Simulation summary

Crystal  Symmetry  Functional  Electronic density of states near the Fermi level (within about 0.2 eV) [states/eV per atom]
rhombohedral B5NAs4  R3m, #160  r²SCAN-L  0.029